DFT results

1. Hf4C3N (R-3m, #166): DFT-PBEsol lattice constant a 3.242 Å, lattice constant c 31.69 Å